Computed values

| crystal | space group | theory | E_f [eV per atom] |
|---|---|---|---|
| LiBiO2 | Pmn21 | HSEsol | -1.45 |
| YbCo₂Al₉ | P6/mmm | r²SCAN | -0.36 |
| ZnGa₄P₄S | Imm2 | r2SCAN+rVV10 | -0.58 |
| BaS7 | C2 | r²SCAN | -0.60 |